First-principles data

- clean Si(001)-2×1, band of the Si-Si stretch of Si bonded to two Cl and two Si (mixed with the motion of the slab's own bonds; the lower in wavenumber of 2 such; one mode per cell) at the reacting site after the step SiCl2(g) → SiCl2* (at the two atoms of one dimer (bare Si and bare Si)), 2.4 nm² cell: GGA-PBEsol (remark: not checked against measurements; the product may have lower forms; less sure, as it couples to atoms that were held; rough, from few k-points) per-cell infrared absorption intensity summed over x and y in the surface plane 7.0 km/mol
- α-cristobalite SiO2(101) with 4.9 single silanols per nm², band of the antisymmetric C-H stretch of CH2 bonded to two C (mixed with the antisymmetric C-H stretch of CH2 bonded to C and Si; one mode per cell) at the reacting site after the step O-H* + Si(nPr)Cl3 → O-Si(nPr)Cl2* + HCl, 1.6 nm² cell: GGA-PBEsol (remark: not checked against measurements; the product may have lower forms; rough, from few k-points) per-cell infrared absorption intensity summed over x and y in the surface plane 2.2 km/mol